Simulation summary

Rh3CuIn2 (P4/mmm, #123) | r²SCAN | lightness (L*): 79 | a* value: -1 | CIELAB yellow-blue coordinate b*: 3 | C* (CIELAB color): 3
BaNi2Rh (R-3m, #166) | r²SCAN | lightness (L*): 80 | a* value: 0.00 | CIELAB yellow-blue coordinate b*: 2 | C* (CIELAB color): 3
Ca2RhPd (P4/mmm) | r²SCAN | lightness (L*): 83 | a* value: 2 | CIELAB yellow-blue coordinate b*: 8 | C* (CIELAB color): 8
Hf4ZrN6 (Cmcm, #63) | r²SCAN | lightness (L*): 49 | a* value: 10 | CIELAB yellow-blue coordinate b*: -2 | C* (CIELAB color): 10
CoNiPt (Imm2, #44) | r²SCAN | lightness (L*): 85 | a* value: 1 | CIELAB yellow-blue coordinate b*: 1 | C* (CIELAB color): 1
HfNiSi3 (Cmmm, #65) | r²SCAN | lightness (L*): 78 | a* value: 0.00 | CIELAB yellow-blue coordinate b*: 0.00 | C* (CIELAB color): 1
Zr2InGa2 (P4/mbm, #127) | r²SCAN | lightness (L*): 75 | a* value: 2 | CIELAB yellow-blue coordinate b*: -3 | C* (CIELAB color): 3
RhPd2 (Immm, #71) | r²SCAN | lightness (L*): 88 | a* value: 1 | CIELAB yellow-blue coordinate b*: 2 | C* (CIELAB color): 2
TaWFe4 (F-43m, #216) | r²SCAN | lightness (L*): 81 | a* value: 0.00 | CIELAB yellow-blue coordinate b*: 0.00 | C* (CIELAB color): 1
NiPd4Ag2 (Cmmm, #65) | r²SCAN | lightness (L*): 84 | a* value: 0.00 | CIELAB yellow-blue coordinate b*: 3 | C* (CIELAB color): 3
hcp Mg (P63/mmc) | r²SCAN | lightness (L*): 97 | a* value: 0.00 | CIELAB yellow-blue coordinate b*: 0.00 | C* (CIELAB color): 0.00
NaMo3S3 (P63/m, #176) | r²SCAN | lightness (L*): 68 | a* value: 0.00 | CIELAB yellow-blue coordinate b*: -8 | C* (CIELAB color): 8
ScTeSe (Cmcm, #63) | r²SCAN+rVV10 | lightness (L*): 67 | a* value: -4 | CIELAB yellow-blue coordinate b*: 3 | C* (CIELAB color): 5
SrSeF (Immm, #71) | r²SCAN | lightness (L*): 61 | a* value: -6 | CIELAB yellow-blue coordinate b*: -1 | C* (CIELAB color): 6
VNi2P3 (Pmc21, #26) | r²SCAN | lightness (L*): 75 | a* value: 0.00 | CIELAB yellow-blue coordinate b*: 2 | C* (CIELAB color): 2
Zr2Ni4ZnAl (P-3m1, #164) | r²SCAN | lightness (L*): 73 | a* value: 0.00 | CIELAB yellow-blue coordinate b*: -2 | C* (CIELAB color): 2
Ca2La2Zn3 (R-3m, #166) | r²SCAN | lightness (L*): 82 | a* value: -1 | CIELAB yellow-blue coordinate b*: 7 | C* (CIELAB color): 7
YSnGe (Cmcm, #63) | r²SCAN | lightness (L*): 76 | a* value: 2 | CIELAB yellow-blue coordinate b*: 3 | C* (CIELAB color): 3
Nb4W3 (Cm) | r²SCAN | lightness (L*): 80 | a* value: 1 | CIELAB yellow-blue coordinate b*: 2 | C* (CIELAB color): 2
ScHf2ZrP4 (P2/m, #10) | r²SCAN | lightness (L*): 66 | a* value: 1 | CIELAB yellow-blue coordinate b*: -2 | C* (CIELAB color): 2
Mg2Ga4Al (I4/mmm, #139) | r²SCAN | lightness (L*): 87 | a* value: -1 | CIELAB yellow-blue coordinate b*: 0.00 | C* (CIELAB color): 1
Cr2NiIr2 (C2/m, #12) | r²SCAN | lightness (L*): 86 | a* value: 0.00 | CIELAB yellow-blue coordinate b*: 1 | C* (CIELAB color): 1
PtGaSn (F-43m, #216) | r²SCAN | lightness (L*): 76 | a* value: 3 | CIELAB yellow-blue coordinate b*: -4 | C* (CIELAB color): 5
BaSrIn (I4mm) | r²SCAN | lightness (L*): 77 | a* value: 0.00 | CIELAB yellow-blue coordinate b*: 10 | C* (CIELAB color): 10